Calculated properties

compound	case	theory	remark	average initial-state Zn 1s binding energy shift of the 4 atoms coordinated by 3 O, relative to the average over all Zn atoms [eV]	average initial-state Zn 1s binding energy shift of the 36 atoms coordinated by 4 O, relative to the average over all Zn atoms [eV]	average initial-state Zn 1s binding energy shift of the 8 atoms coordinated by 5 O, relative to the average over all Zn atoms [eV]
amorphous Ga-Zn oxide (Ga:Zn = 1:2)	48 Zn atoms, defect-free, quenched sample 4	r²SCAN	not checked against measurements; a learned potential made the glass	0.72	-0.03	-0.23